Calculated properties

Formula, System, Theory, Remark, Result
splitting of chemisorbed CH2 into adsorbed CH and a hydrogen adatom on Si-terminated NiSi2(111), -, r2SCAN+rVV10//rev-vdW-DF2, the same calculation in rev-vdW-DF2 missed its lab check, transition-state energy relative to the adsorbed reactant 1.66 eV
CH3OH* → CH3* + OH* on Al-terminated RuAl(100), -, optB88-vdW//rev-vdW-DF2, the same calculation in rev-vdW-DF2 missed its lab check; a structure isn't fully relaxed, "transition-state energy relative to the adsorbed reactant 0.80 eV; apparent activation barrier, referenced to the gas-phase reactant 0.00 eV"
surface reaction CH2C(CH2)CHO_ads → CH2C(CH2)CO_ads + H_ads on single-crystal Ru(10-11), -, r2SCAN+rVV10//rev-vdW-DF2, the same calculation in rev-vdW-DF2 missed its lab check, transition-state energy relative to the adsorbed reactant 0.48 eV
the reaction CH3C(O)2CHC(CH)O* → CH3C(O)2CHC(C)O* + H* on Mo(110), -, optB88-vdW//rev-vdW-DF2, the same calculation in rev-vdW-DF2 missed its lab check, transition-state energy relative to the adsorbed reactant 0.89 eV
the reaction AlH2* → AlH* + H* on Rh(111), -, rev-vdW-DF2, this method missed its lab check; a bond is so stretched that an adsorbate may be little more than its pieces, transition-state energy relative to the adsorbed reactant 0.03 eV
Ti(CH3)F3* → TiF3* + CH3* on Al-terminated γ-TiAl(110), -, r2SCAN+rVV10//rev-vdW-DF2, the same calculation in rev-vdW-DF2 missed its lab check; the slab's lower magnetic state isn't used, transition-state energy relative to the adsorbed reactant 1.10 eV
reaction cyclo[CH2CH2CH2CHCHCH]* → chd* + H* on Al-terminated Al3Ti(110), "chd: 1,3-cyclohexadiene", rev-vdW-DF2, this method missed its lab check, transition-state energy relative to the adsorbed reactant 1.21 eV
reaction of adsorbed MoO2(NH3)Cl to form adsorbed MoO2(HCl)(NH2) at the molybdenum/nitrogen-terminated (001) face of beta-phase Mo2N, -, r2SCAN+rVV10//rev-vdW-DF2, "the same calculation in rev-vdW-DF2 missed its lab check; only an estimate, as no saddle converged", transition-state energy relative to the adsorbed reactant 1.72 eV
the reaction AlH2(N(CH3)3)* → AlH2* + N(CH3)3* on Al-terminated Al3Ta(110), -, RPBE//rev-vdW-DF2, -, transition-state energy relative to the adsorbed reactant 0.57 eV
"fragmentation of surface-bound SiH3SiHSiH3 into surface-bound SiH3SiH and SiH3 on the Si-terminated (021) plane of C49-type TiSi2 (a shortest, b longest)", -, optB88-vdW//rev-vdW-DF2, the same calculation in rev-vdW-DF2 missed its lab check; the saddle has no imaginary mode on a rigid slab, transition-state energy relative to the adsorbed reactant 0.50 eV
the reaction IrO3* → IrO2* + O* on Ir(211), -, rev-vdW-DF2, this method missed its lab check, transition-state energy relative to the adsorbed reactant 0.36 eV
reaction AlH(N(CH3)2)2* → Al(N(CH3)2)2* + H* on Al-terminated θ-CuAl2(001), -, r2SCAN+rVV10//rev-vdW-DF2, the same calculation in rev-vdW-DF2 missed its lab check, "transition-state energy relative to the adsorbed reactant 1.01 eV; apparent activation barrier, referenced to the gas-phase reactant -1.93 eV"
the reaction Al(CH3)2(Cp)* → Al(CH3)(Cp)* + CH3* on Al/Rh-terminated RhAl(110), -, rev-vdW-DF2, this method missed its lab check, "transition-state energy relative to the adsorbed reactant 0.15 eV; apparent activation barrier, referenced to the gas-phase reactant -2.27 eV"
CCC* dissociation into C2* and C* on the Al/Ir-terminated IrAl(110) surface, -, r2SCAN+rVV10//rev-vdW-DF2, the same calculation in rev-vdW-DF2 missed its lab check, transition-state energy relative to the adsorbed reactant 1.25 eV
splitting of chemisorbed CH3NCNCH3 into adsorbed CH3NCNCH2 and a hydrogen adatom on Si-terminated CoSi2(111), -, rev-vdW-DF2, this method missed its lab check, "transition-state energy relative to the adsorbed reactant 1.60 eV; apparent activation barrier, referenced to the gas-phase reactant -0.85 eV"
surface step AlH(acac)* → AlH* + acac* on the Cu(111) surface, acac: acetylacetonate, rev-vdW-DF2, this method missed its lab check, transition-state energy relative to the adsorbed reactant 2.09 eV
dissociation of SiCl2N(C(CH3)(NCH(CH3)2))(CH(CH3)2)* into SiClN(C(CH3)(NCH(CH3)2))(CH(CH3)2)* and Cl* on Ni/Si-terminated NiSi(111), -, r2SCAN+rVV10//rev-vdW-DF2, "the same calculation in rev-vdW-DF2 missed its lab check; the barrier may be too low, as DFT didn't follow the whole path", transition-state energy relative to the adsorbed reactant 0.25 eV
the reaction SiH2I2* → SiH2I* + I* on Si-terminated PtSi(011) (axes b < a < c), -, rev-vdW-DF2, this method missed its lab check, "transition-state energy relative to the adsorbed reactant 0.10 eV; apparent activation barrier, referenced to the gas-phase reactant -0.48 eV"
Si2Cl6(ads) → 2 SiCl3(ads) on Mo3Si(110) with Si termination, -, optB88-vdW//rev-vdW-DF2, "the same calculation in rev-vdW-DF2 missed its lab check; only an estimate, as no saddle converged", "transition-state energy relative to the adsorbed reactant 0.24 eV; apparent activation barrier, referenced to the gas-phase reactant -0.50 eV"
elementary step Ti(cyclo-CCHCHCHCHCH)(C6H6)* → Ti(C6H6)* + cyclo-CCHCHCHCHCH* on TiN(100) (N/Ti-terminated), -, rev-vdW-DF2, this method missed its lab check, transition-state energy relative to the adsorbed reactant 1.35 eV
"decomposition SiClF3* → SiClF2* + F* over Ni-terminated δ-Ni2Si(100), indexed with b < a < c", -, rev-vdW-DF2, this method missed its lab check; DFT didn't follow the whole path, "transition-state energy relative to the adsorbed reactant 0.76 eV; apparent activation barrier, referenced to the gas-phase reactant 0.27 eV"
SiFN(CH3)2* → SiN(CH3)2* + F* on the Si-terminated (10-11) surface of hexagonal MoSi2, -, r2SCAN+rVV10//rev-vdW-DF2, the same calculation in rev-vdW-DF2 missed its lab check, transition-state energy relative to the adsorbed reactant 0.96 eV